Computed values

## free-standing 2H-MoS2 monolayer with Zr at the S site
hybrid DFT (HSE06) results
remark: a lower bound, as the guest's own compounds aren't counted; not checked against measurements
formation energy E_f of the neutral defect in the Mo-rich limit, relative to hcp Zr: 0.59 eV
formation energy E_f of the neutral defect in the S-rich limit, relative to hcp Zr: 2.05 eV